* bond-breaking step that turns adsorbed SiCl3F into adsorbed SiCl2F plus chlorine adatom on Ni/Si-terminated NiSi(111): RPBE//rev-vdW-DF2 E_TS relative to the gas-phase reactant 0.97 eV
* substitutional As on the Si site at the Si-terminated CoSi2(111)/Ta-terminated WC-type TaN(0001) coincidence interface, solute coverage 1 atom per 0.86 nm², 7:12 coincidence cell, 10.9° rotation, TaN strained -2.2% and -2.2%: r²SCAN (remark: this method missed its lab check; an idealized interface, with no sites tried inside the TaN; the conductor would break within itself first) Rice-Wang strengthening energy per solute atom (positive = strengthening, negative = embrittling), solute remaining on the TaN surface -1.30 eV, shift in the work of separation per unit interface area due to segregation, for cleavage leaving the solute on TaN -0.24 J/m^2
* bare W(110) surface, reaction [C5H14NSi]* + HfCl4 → Cl* + [C5H14NSi]HfCl3* at a full inhibitor layer of (dimethylamino)trimethylsilane (bound by SiMe3(NMe2) → SiC5H14N* + ½ H2; 2.0 per nm²), 1.48 nm² supercell, gas pressure 10 Pa: transition-state theory on rev-vdW-DF2//r2SCAN+rVV10 (remark: not checked against measurements; from a constrained structure, not a true saddle; the top may be a constrained point on the way into the layer; with estimated vibrations) log10 of the net turnover frequency in s⁻¹ at 150 °C, neglecting competing reactions -7.0, log10 of the net turnover frequency in s⁻¹ at 250 °C, neglecting competing reactions -5.8, log10 of the net turnover frequency in s⁻¹ at 350 °C, neglecting competing reactions -4.9
* fifth intermediate in the aqueous cleavage of the Si-N bond of Si(NH2)3-N(SiH3)2 (a cluster model of silicon nitride) by H2SO4, 3 further explicit waters, etchant at 1 mol/L, its parts already together, associative path; at this point: adduct: ωB97M-V/SMD//B3LYP-D4 Si-N Wiberg bond order (bond to the leaving group) 0.42, IAO-derived charge of the silicon center 1.70 e, partial charge on the leaving nitrogen from intrinsic atomic orbital analysis -1.07 e
* fcc Ir (Fm-3m), Ta on Ir's site: RPBE (remark: the same calculation in PBEsol missed its lab check) relaxation volume 3.0 Å3, strain derivative of the formation energy under tensile biaxial strain in the (111) plane -92 meV/%, strain derivative of the defect formation energy under uniaxial tension along [100] -27 meV/%
* reactant complex of the gas-phase oxidative addition Ru(chd)(CO)2 + NH3 → RuH(NH2)(chd)(CO)2, singlet; chd: 1,3-cyclohexadiene: ωB97X-D3(BJ) r(N–H) of the scissile bond 1.01 Å, Mayer bond order of the reaction's scissile N–H bond 0.97, Ru-N internuclear distance for the bond formed in going from reactants to products 2.24 Å, Ru-N MBO (bond formed on reaction) 0.34, Ru-H internuclear distance for the bond formed in going from reactants to products 2.74 Å, Ru-H MBO (bond formed on reaction) 0.00
* SiClF2 adsorbate on Mo5Si3(110), Si-terminated: rev-vdW-DF2 (remark: this method missed its lab check) reaction energy of formation from gaseous HF, SiH4, HCl and H2 -4.30 eV
* single gas-phase pair of neutral Zr and Mo atoms, b = 0 trajectory on the lowest electronic state found, as a function of relative translational energy: scalar-relativistic Hartree-Fock (remark: not checked against measurements) classical turning point at 3000 eV 0.4708 Å
* loss of SiCl3 from cyclo[C(CH3)(SiCl3)CHCHCHCH](a) to give MeCp(a) + SiCl3(a) on PtSi (Si-terminated (011) surface, cell edges b < a < c): RPBE//rev-vdW-DF2 (remark: not checked against measurements) energy change of the surface reaction, each species adsorbed on its own -0.77 eV
* amorphous InGaZnO4 quenched at 270 K/ps, In atom (bonded to 6 O; 3.70 Å from the defect) at an O vacancy (charge +2; the missing O was bonded to 3 In and 1 Ga; nearest metals In at 2.2 Å, In at 2.3 Å, Ga at 2.3 Å, In at 2.7 Å and In at 3.4 Å): r²SCAN (remark: not checked against measurements; a learned potential made the glass; the structure isn't a minimum in HSE06; without the cell's charged background, about 0.2 eV higher per unit of positive charge; with the core hole its sign may differ) In 1s XPS binding energy shift (initial-state approximation) referenced to the mean of all In sites in the defect-free film 0.15 eV, defect-induced initial-state shift in the In 1s binding energy of the same atom 0.13 eV
* AlSb (F-43m, cubic), substitutional Si impurity at the Al site (SiAl), defects of charge +1 at 1 × 10²⁰ cm⁻³, no scattering by free electrons or holes: r2SCAN + T-matrix and Boltzmann transport (remark: this method missed its lab check on dopants that give free carriers; the defect's scattering is probably a little low) lattice thermal conductivity κ_L at 200 K 71.5 W m⁻¹ K⁻¹, lattice thermal conductivity κ_L at 400 K 35.5 W m⁻¹ K⁻¹, lattice thermal conductivity κ_L at 600 K 22.5 W m⁻¹ K⁻¹
* [Fe(CN)(H2O)5]⁺(aq), octahedral, quintet, ligand bound by 1 C; ligand, in any protonation state: cyanide: ωB97M-V/SMD//B3LYP-D4 with no outer waters Fe–ligand Wiberg bond order (C donor) 0.36, smallest WBI between Fe and a coordinated water molecule 0.13, maximum iron–water bond order (Wiberg) 0.15